First-principles data

| Formula | System | Theory | Remark | Apparent activation barrier, referenced to the gas-phase reactant [eV] |
|---|---|---|---|---|
| breakdown of CH3OH* into CH3* and OH* on an Ir(211) surface carrying a preadsorbed F layer of 12.8 atoms per nm² | in-plane cell area 1.09 nm² | r²SCAN+rVV10//rev-vdW-DF2 | the same calculation in rev-vdW-DF2 missed its lab check on clean surfaces' barriers; the barrier may be far too high, as the path may not begin at the reactant's lowest pose; any barrier to entering the layer is left out | 0.38 |
| reaction MoH2Cp2* → MoH2(cyclo[CCHCHCHCH])(Cp)* + H* on Mo(110) | - | RPBE//rev-vdW-DF2 | it probably has a faster way to split | -1.33 |
| dissociation of adsorbed AlH(CH3)2 into adsorbed AlH(CH3) and CH3 on Cl-precovered, Al-terminated θ-CuAl2(001) (9.6 Cl/nm²) | in-plane cell area 1.46 nm² | rev-vdW-DF2 | this method missed its lab check on clean surfaces' barriers; the layer has a lower arrangement that the search missed; the barrier may be too high, as the path starts above the reactants' lowest state; the surface itself rearranges; the layer rearranges into a higher form than its reference, and a lower one may exist; may include a further rebuilding of the surface; any barrier to entering the layer is left out | -0.20 |
| the reaction RhCl(PF3)2* → Rh(PF3)2* + Cl* on Rh(211) precovered with 7.3 CO per nm² | 1.78 nm² cell | r²SCAN+rVV10//rev-vdW-DF2 | the same calculation in rev-vdW-DF2 missed its lab check on clean surfaces' barriers; the slab's lower magnetic state isn't used | -3.64 |